DFT results

## orthorhombic Ag₂GeS₃ (Cmc2₁), (100) slab, 5.8 Å thick film
LDA results
remark: doubtful: it includes the strain energy of another functional's geometry
surface energy: 0.34 J/m2

## GaBNSb (R3m), Si substituting for B, 1 in 7
rev-vdW-DF2 results
remark: doubtful
substitution energy: 1.11 eV

## GaAl3O6 (Cm)
PBE+D3(BJ) results
hole mass (harmonic mean over directions): 4.206 m_e

## orthorhombic BaBiO₂Cl (Cmcm), (100) slab, 5.8 Å thick film
PBEsol+D3(BJ) results
electron affinity: 3.59 eV

## PtInGa (F-43m), (110) surface, 11.1 Å film
PBE results
work function: 4.35 eV

## t-ZrO₂, (100) slab, 5.4 Å thick film
PBEsol results
remark: doubtful: it includes the strain energy of another functional's geometry
surface energy: 1.80 J/m2
experiment: ZrO2 (tetragonal, P42/nmc): mean surface energy = 0.9 J/m² (nanostructure, surface enthalpy, nanocrystalline samples, area from XRD crystallite size, oxide melt solution calorimetry)

## tetragonal ZrNbC₂ (P4/mmm), point defect Pb_Zr, site fraction 1/8
PET-OMat-S (machine-learned potential) results
substitution energy: 8.08 eV

## orthorhombic ZrTiSi₂ (Pmn2₁), (100) slab, 7.5 Å thick film
LDA results
surface energy: 2.21 J/m2